1. Ru2Co2Ni (P2/m): rev-vdW-DF2 average DOS within approximately ±0.2 eV of the Fermi level 1.332 states/eV per atom, spin polarisation of the electronic states near the Fermi level -28.88 %, largest single-site spin moment (m_max) 1.708 μB
2. Zr2LiAu (P4/mmm): LDA average DOS within approximately ±0.2 eV of the Fermi level 0.984 states/eV per atom, average electron speed at the Fermi level 4.149 10⁵ m/s
3. Si7C (Amm2), -1% biaxial strain in the (010) plane: HSE average DOS within approximately ±0.2 eV of the Fermi level 0.042 states/eV per atom
4. FeB-type hafnium monosilicide (Pnma): TASK average DOS within approximately ±0.2 eV of the Fermi level 0.184 states/eV per atom
5. OsGaTl (I4mm): WC average DOS within approximately ±0.2 eV of the Fermi level 0.240 states/eV per atom, average electron speed at the Fermi level 4.858 10⁵ m/s
6. SrScZn2Ga2 (P-3m1), on the lattice of SrYZn2Ga2: GGA-PBEsol average DOS within approximately ±0.2 eV of the Fermi level 0.434 states/eV per atom, direction-averaged Drude plasma frequency 3.883 eV, ħω_p,ab 4.233 eV, ħω_p,c 3.066 eV, ⟨ρλ⟩ (orientational average) 18.45 10⁻¹⁶ Ω m², ρλ figure of merit for basal-plane transport 15.79 10⁻¹⁶ Ω m²
7. B19 CdAu (Pmma), on the lattice of ZrAu: HLE17 average DOS within approximately ±0.2 eV of the Fermi level 0.304 states/eV per atom, average electron speed at the Fermi level 12.50 10⁵ m/s
8. Sc6RhP2 (P-62m): PBEsol+SOC average DOS within approximately ±0.2 eV of the Fermi level 1.364 states/eV per atom